DFT results

r2SCAN and r2SCAN+rVV10 run on InTeBr (P2_1/c) finished: largest ω_LO among the polar modes = 224 cm^-1
r2SCAN meta-GGA run on CdCu2GeSe2S2 (Fmm2) finished: largest ω_LO among the polar modes = 356 cm^-1
r2SCAN and HSE06 run on Cu2OCl2 (Fddd) finished: largest ω_LO among the polar modes = 585 cm^-1
r2SCAN meta-GGA run on V2Pb3O8 (P2_1/c) finished: largest ω_LO among the polar modes = 916 cm^-1
r2SCAN+U and HSE06 run on MnNiMg6O8 (P4/mmm) finished: largest ω_LO among the polar modes = 702 cm^-1
r2SCAN and r2SCAN+rVV10 run on rock-salt CaSe finished: largest ω_LO among the polar modes = 269 cm^-1 [measured: zone-centre LO phonon = 220 cm⁻¹]
r2SCAN meta-GGA run on MgKP3O9 (P-6c2) finished: largest ω_LO among the polar modes = 1351 cm^-1
r2SCAN+U+rVV10 and PBEsol+U run on MnKBr3 (Pnma) finished: largest ω_LO among the polar modes = 229 cm^-1